Calculated properties

When Ga2Al2As3P (space group Pm) is calculated with MACE-MPA-0+D3(BJ) (machine-learned potential), the mixing enthalpy with respect to Pmn21 GaAlAs₂ and Pmn21 GaAlP₂ is -1.723 meV/atom. When GaAlAsP (space group Pm) is calculated with PBEsol+D3 (remark: doubtful: it includes the strain energy of another functional's geometry), the mixing enthalpy with respect to Pmn21 GaAlAs₂ and Pmn21 GaAlP₂ is 10.32 meV/atom.